Calculated properties

[r2SCAN molecular dynamics] reconstructed, initially unterminated m-HfO2(001) with 2 F substituting for each O (11.4 per nm²), recoil ejection of HfF from the surface, kick along the outward normal to the group HfF as a whole with ligands that it shared with its neighbours, which has 3 Hf-O, 3 Hf-F and 1 F-Hf bonds to the surface and whose Hf lies 1.41 Å below the highest atom, 1.06 nm² cell at 0 K, one trajectory after a recoil of 22.13 eV, the departing fragment being the kicked atoms with any ligands that hung on them, less any that have broken away (remark: may be off, as the trajectory didn't conserve energy well): decelerating force on the departing fragment at 313.66 fs = 2.08 eV/Å, decelerating force on the departing fragment at 351 fs = 0.63 eV/Å